Simulation summary

Formula & Case & Method & Remark & Result \\
\hline
benzaldehyde adsorbed on amorphous SiO2 with 2.1 OSiMe3 and 2.1 OH per nm² & 0.69 intact molecules per nm² & r2SCAN+rVV10 & one small patch, and a learned potential made the glass; the surface is metastable, as it has a lower form; at best metastable, as a reacted form is lower in r2SCAN+rVV10 & Bader net charge on the adsorbed molecule or its fragments 0.03 e; vacuum level shift ΔE$_{vac}$ due to adsorption -0.41 eV \\
atomic Mo adsorbed on Mo(321) precovered with 7.2 C per nm² & 1.11 nm² cell & rev-vdW-DF2 & the surface itself rearranges & net adsorbate charge (Bader partitioning of the electron density) 0.54 e; ΔΦ$_{ads}$ -0.09 eV; highest adsorbate normal-mode frequency (harmonic approximation) 194 cm^-1 \\
adsorbed H atom on N-precovered Ru(0001), N precoverage 5.9 × 10¹⁴ cm⁻² & surface cell area 1.02 nm² & rev-vdW-DF2 & - & net adsorbate charge (Bader partitioning of the electron density) -0.21 e; ΔΦ$_{ads}$ 0.00 eV; highest adsorbate normal-mode frequency (harmonic approximation) 1182 cm^-1 \\
HCHO on fluorinated α-Al$_2$O$_3$(0001), bridging F density 15.3 × 10¹⁴ cm⁻² & 0.73 intact molecules per nm² & r2SCAN+rVV10 & - & Bader net charge on the adsorbed molecule or its fragments 0.01 e; vacuum level shift ΔE$_{vac}$ due to adsorption -0.27 eV \\